{"formula": "rhombohedral Ca2AsBr", "sg": "R-3m, rhombohedral", "xc": "DFT-PBEsol", "long-wavelength refractive index (mean over directions)": 2.505}
{"formula": "rhombohedral Al2ScInN4", "sg": "R-3m, rhombohedral", "xc": "DFT-PBEsol", "long-wavelength refractive index (mean over directions)": 2.763, "birefringence (extraordinary less ordinary index)": 0.023}
{"formula": "rhombohedral Ca2AsI", "sg": "R-3m, rhombohedral", "xc": "DFT-PBEsol", "long-wavelength refractive index (mean over directions)": 2.564}
{"formula": "AlPS4", "sg": "I-4", "xc": "DFT-PBEsol", "long-wavelength refractive index (mean over directions)": 2.336, "birefringence (extraordinary less ordinary index)": 0.037}
{"formula": "trigonal Mg2CaP2", "sg": "P-3m1, trigonal", "xc": "DFT-PBEsol", "long-wavelength refractive index (mean over directions)": 2.858, "birefringence (extraordinary less ordinary index)": 0.067}